Computed values

α-cristobalite SiO2(101) with 4.9 NH2 per nm², band of the antisymmetric N-H stretch of weakly hydrogen-bonded NH2 bonded to Si (one mode per cell) at the reacting site before the step N-H* + SiMe3(NMe2) → N-SiMe3* + HNMe2, 1.6 nm² cell / PBEsol (remark: such values missed their lab check in r2SCAN+rVV10; one of several forms of this termination) / harmonic vibrational wavenumber ν̃: 3513 cm⁻¹
monoclinic hafnium oxide (P21/c, no. 14), interstitial carbon, N↑ − N↓ equivalent to 0 μB at q = +2 and 1 μB at q = +1 / HSE06 + one-dimensional multiphonon theory (remark: other routes probably dominate; depends on where the coupling is taken; such values missed their lab check badly, and real capture can be far faster) / direct NMP electron capture cross section, 300 K, charge state +2: 6.1e-16 cm² / direct NMP electron capture cross section, 150 K, charge state +2: 6.4e-16 cm² / direct NMP electron capture cross section, 450 K, charge state +2: 8.2e-16 cm² / direct multiphonon rate coefficient for electron capture at T = 300 K into the defect with initial charge q = +2: 5.7e-09 cm³/s / Ea of the electron capture cross section around 300 K, defect initially in charge state +2: 0.01 eV
P21/c monoclinic phase of ZrO2 with Sc dopants at 6.25% of cation sites and charge-neutralizing O vacancies at 1.56% of sites, in-plane cell vectors of the polar phase's (001) plane scaled by -2% biaxial strain, own orientation of lowest energy, one special quasi-random Zr30Sc2O63 cell / PBEsol (remark: not checked against measurements) / shortest edge length of the pseudo-cubic unit cell: 4.949 Å / intermediate edge length of the pseudocubic cell: 5.141 Å / largest pseudocubic lattice parameter: 5.373 Å
cubic boron arsenide, nitrogen replacing arsenic, q = -1, S = 1/2, N relaxed off-site, no electron-phonon scattering, defect density 1e20 cm⁻³ / HSE06 (partly with r2SCAN force constants) + T-matrix and Boltzmann transport (remark: the same calculation in r2SCAN missed its lab check on dopants that give free carriers; leaves out scattering by the defect's spin or reorientation; from a small supercell, whose images affect the defect strongly) / κ_lat at 300 K with the defects modeled as pure mass disorder: 244 W/(m·K) / phonon thermal conductivity at 300 K with defect-induced force-constant changes but no mass difference: 150 W/(m·K)
dissociative ionization of gaseous PtS2 into PtS + S⁺ + 2 e⁻ by electron impact / PBE0-D3(BJ)//ωB97X-D3(BJ) (remark: not checked against measurements) / thermochemical reaction threshold ΔE(0 K): 13.86 eV
bare RuAl(110), C atom (bonded to H and 2 C, and to Ru and Al of the surface; one of 2 alike) of intact adsorbed (benzene)(1,3-cyclohexadiene)ruthenium, coverage 1.00 per nm² / r2SCAN+rVV10 (remark: partly dissociated, with a bond stretched by over 18%; at best metastable, as a reacted form is lower) / C-H bond distance: 1.09 Å / min. C-C bond distance: 1.43 Å / d_max(C–C): 1.48 Å / C–Ru(surf) bond length: 2.27 Å / C–Al(surf) bond length: 2.37 Å / height relative to the topmost heavy atom of the surface before adsorption: 2.0 Å
porous organosilicate glass (SiCOH) with two methyl groups to three Si (modelled as Si27C18O45H54), one Ne atom / r2SCAN on r2SCAN+rVV10 geometries (remark: not checked against measurements; the glass is a bond-switching model; in some cells what the saddle joins is unconfirmed, or a lower path may be missing, or the top is approximate, as no saddle converged) / median activation energy of permeability for 5 model cells (peak of the lowest-barrier path across the glass, gas-phase reference): -0.02 eV / median Ea for diffusion (highest transition state on the easiest route through the glass vs. the most stable site, n = 5 cells): 0.03 eV
tantalum solute at the Σ5 (210)[001] coincidence-site-lattice symmetric tilt boundary in bcc molybdenum, solute coverage of one atom per 0.89 nm² / PBEsol (remark: only its sign in r2SCAN was checked against measurements) / Rice-Wang embrittlement energy per solute atom, signed negative for embrittlers and positive for cohesion enhancers, solute not redistributed after cleavage: 0.13 eV